1. surface reaction CO2(a) → CO(a) + O(a) on the N termination of ε-TaN(10-11): rev-vdW-DF2 (remark: not checked against measurements) reaction energy relative to isolated adsorbed species, without coadsorbate interactions -0.91 eV
2. OH-terminated α-Al2O3(0001) with a bridging-OH coverage of 15.3 per nm², reaction (O)2AlEt* + H2O → (O)2Al(OH)* + C2H6 (co-reactant's ligand exchange; following O-H* + AlEt3 → O-AlEt2* + C2H6 and then O-H* + O-AlEt2* → (O)2AlEt* + C2H6; the grafted Al is bonded to one Al, two O and one OH of the surface), 1.37 nm² cell: r²SCAN+rVV10 (remark: the saddle covers only a later part of the step) Bader partial charge of the reacting aluminum atom at the transition state 2.54 e, Bader partial charge of the reacting carbon atom at the transition state -0.61 e
3. gas-phase reaction Si(OiPr)4 → SiH(OiPr)3 + Me2CO: ωB97M-V//PBE0-D3(BJ) (remark: not checked against measurements) ΔH‡_298K for a single step 292.3 kJ mol⁻¹, ΔG‡ (298 K, 1 bar), one step 294 kJ mol⁻¹, ΔG‡ (500 K, 1 bar), one step 294 kJ mol⁻¹, ΔG‡ (700 K, 1 bar), one step 293 kJ mol⁻¹
4. the reaction Rh(cod)* + O* → Rh* + cyclo[CH(O)CH2CH2CHCHCH2CH2CH]* on Rh(211), cod: 1,5-cyclooctadiene: r²SCAN+rVV10//rev-vdW-DF2 (remark: this method puts whole depositions too far uphill; the slab's lower magnetic state isn't used) reaction energy relative to isolated adsorbed species, without coadsorbate interactions 0.92 eV
5. the aqueous reaction CH3COOH + Si(NH2)3(NHSiH3) → Si(NH2)3(OC(O)(CH3)) + SiH3(NH2), undissociated molecules at 1 mol/L in pure water, no explicit solvent: DLPNO-CCSD(T)/CBS//B3LYP-D4 plus ωB97M-V/SMD solvation (remark: checked against only a few measurements) G(products) − G(reactants) at 25 °C -24.4 kJ mol⁻¹
6. initially clean Si(100)-p(2×2) with buckled dimers after adsorption of 10.2 F atoms per nm², removal of one surface atom as SiF2(g), 1.18 nm² cell: HSE06//r²SCAN+rVV10 (remark: not checked against measurements; a rebuilt layer, which a real surface needn't reach; an upper bound) E_rem, lowest value among the sites found, any ligands sourced from the surface 2.77 eV
7. β-Si3N4(0001) with respective NH2 and NH surface densities of 6.0 and 6.0 nm⁻², reaction N-H* + AlMe2(OiPr) → N-AlMe2* + iPrOH (first ligand exchange), 1.50 nm² cell: r²SCAN+rVV10 (remark: this method missed its lab check on barriers) E(TS) − E(adsorbed reactants) 1.12 eV, transition state energy ETS referenced to the non-interacting reactants -0.76 eV, back-reaction barrier from the surface-bound products 0.31 eV, overall Ea (max. rise from any state to a later state, incl. desorption) 2.11 eV
8. hydroxylated wurtzite ZnO(0001) (5.6 bridging OH/nm²), C atom (in C2H6In; bonded to 3 H and In; one of 2 alike) of reacted InMe3 (split into C2H6In (on O) and CH3 (on Zn)), coverage 0.92 per nm²: r²SCAN+rVV10 (remark: the slab has an unscreened polarization field; other products may be lower) bond length d(C-H) 1.09 angstrom, bond length d(C-In) 2.16 angstrom, vertical distance above the highest heavy atom of the adsorbate-free surface 3.5 angstrom
9. zinc-blende SiGe [F-43m], vacancy of Si, an ordered alloy, charge -2, spin 1, about C3v symmetry, nucleus: Si with 4 Ge at 2.40 Å, 6.2 Å from the atom with the most spin, mean of 3 alike: r²SCAN on HSE06 geometries (remark: the ground state is unsure; the isotropic part lacks core polarization) ²⁹Si Fermi contact term -4.59 MHz, anisotropic part b of the silicon-29 hyperfine interaction (where A∥ = a + 2b) -0.68 MHz
10. Al3 Ru2 [I4/mmm], Si_Al defect, the 4e Al site: r2SCAN defect relaxation volume (245-site supercell) -2.2 Å³, minimum interatomic distance between the defect atom and Ru 2.44 angstrom, Bader charge of the Si defect atom 0.10 e
11. bare TiN(100) versus amorphous HfO2 with 6.7 OH per nm², initial uptake of tetrakis(dimethylamido)hafnium after the inhibitor bis(dimethylamino)dimethylsilane (100 Pa; a layer with a one-molecule gap in each cell wherever it stays), precursor at 10 Pa: transition-state theory on optB88-vdW//r²SCAN+rVV10 (no better than guessing on published processes) (remark: r2SCAN+rVV10 missed its lab check on sticking probabilities; first steps on ideal surfaces, not a film's selectivity; one patch of a glass that a learned potential made; this approach missed its lab check on selectivity; uptake on HfO2 may be too high; uptake on TiN(100) may be too high) log₁₀ of the uptake selectivity ratio, TiN(100) over HfO2, at 150 °C 0.0, log₁₀ of the uptake selectivity ratio, TiN(100) over HfO2, at 250 °C 0.0, log₁₀ of the uptake selectivity ratio, TiN(100) over HfO2, at 350 °C 0.0
12. W [Im-3m]: PBEsol + Boltzmann transport with electron-phonon scattering ρph(295 K) 5.04 micro-ohm cm, phonon-limited electron mean free path at 295 K, calculated as ρλ divided by the phonon-limited resistivity 15.6 nm